DFT results

With DFT (PBEsol), we obtain for NiCN2 (space group P-6m2) (pressure: 4 GPa) a highest zone-center phonon frequency of the computed cell of 1965 1/cm and a maximum spin magnetic moment on a single atom of 0.000 Bohr magnetons.

With DFT (r2SCAN), we obtain for Hf2SbAsBi2 (space group P4mm) a highest zone-center phonon frequency of the computed cell of 175.8 1/cm and an alloy formation enthalpy from the P4/nmm parent compounds HfAsBi and HfSbBi of 34.13 meV/atom.

With DFT (r2SCAN), we obtain for Sr2Sc2InGa (space group Imma) a highest zone-center phonon frequency of the computed cell of 238.5 1/cm, an alloy formation enthalpy from the P4/nmm parent compounds SrScIn and SrScGa of 6.118 meV/atom and a mean density of states in a window of roughly ±0.4 eV centred on E_F of 0.559 states/eV per atom.

Calculations on Bi2O2Se (space group I4/mmm) with BEEF-vdW yield a highest zone-center phonon frequency of the computed cell of 476.4 1/cm.

With DFT (r2SCAN), we obtain for Al2CuCo2 (space group Cm) (remark: doubtful) a highest zone-center phonon frequency of the computed cell of 445.8 1/cm.

With PET-OMAD-S (machine-learned potential), we obtain for AuCuVNb2 (space group I4mm) a highest zone-center phonon frequency of the computed cell of 278.8 1/cm and an alloy formation enthalpy from the I4/mmm parent compounds Nb2VAu2 and Nb2VCu2 of -22.51 meV/atom.

Calculations on ScSO (space group Cm) with DFT (r2SCAN) yield a highest zone-center phonon frequency of the computed cell of 667.1 1/cm.

With DFT (PBEsol), we obtain for AgLaTe2 (space group P-42_1m) (using the TbAgTe2 cell parameters) a highest zone-center phonon frequency of the computed cell of 187.1 1/cm.

Calculations on W4S6TeSe (space group Cm) with HSE06+D3 yield a highest zone-center phonon frequency of the computed cell of 439.0 1/cm and an alloy formation enthalpy from the Pm parent compounds W2S3Se and W2S3Te of 0.113 meV/atom.

With DFT (r2SCAN), we obtain for SrNb2O6 (space group Pbam) a highest zone-center phonon frequency of the computed cell of 863.4 1/cm.

With DFT (PBEsol), we obtain for InCsSe2 (space group C2/c) a highest zone-center phonon frequency of the computed cell of 236.1 1/cm.

Calculations on TiPbO3 (space group Imma) with DFT (PBEsol) yield a highest zone-center phonon frequency of the computed cell of 788.6 1/cm.